{"formula": "the gas-phase protolysis ZrF4 + HBr → ZrBrF3 + HF", "xc": "ωB97X-D3(BJ)", "r(Zr–F) of the reacting bond in the first reactant [Å]": 1.90, "Mayer bond order (MBO) of the reactive Zr–F bond in the first reactant": 0.92, "Hirshfeld charge of Zr in the first reactant [e]": 1.06, "second reactant's reacting H–Br bond length [Å]": 1.42, "Mayer bond index for the H-Br bond that reacts in the second reactant": 0.99}